r2SCAN+rVV10 run on Cu(111) with one in four surface atoms substituted by Ga (remark: the added element's arrangement is assumed) finished: ε_d (surface-layer Cu, E_F = 0) = -2.80 eV